Calculated properties

At the DFT-LDA level, tetragonal Pb2HfNbO6 (space group I4mm, #107) shows a density of states within about 0.2 eV of the Fermi level of 0.434 states/eV per atom. At the GGA-PBEsol level, rhombohedral Zr2V2C3N (space group R-3m, #166) shows a density of states within about 0.2 eV of the Fermi level of 0.514 states/eV per atom.